Simulation summary

## InGaZnO4 in the amorphous phase, O atom (neighbours Ga at 1.85 Å (which has 4 O), In at 2.19 Å (6 O), In at 2.23 Å (6 O), In at 2.63 Å (6 O); 3.93 Å from the defect) at an O vacancy (charge +2; the missing O was bonded to 2 Ga and 1 Zn; nearest metals Ga at 2.3 Å, Zn at 2.4 Å, Ga at 2.4 Å, Ga at 3.1 Å and In at 3.5 Å)
r2SCAN with half a core hole results
remark: such values missed their lab check; a learned potential made the glass
shift of the onset of the O K-edge absorption (relative to the same atom without the defect): 0.46 eV
shift of the centroid of the O K-edge absorption (relative to the same atom without the defect): -0.01 eV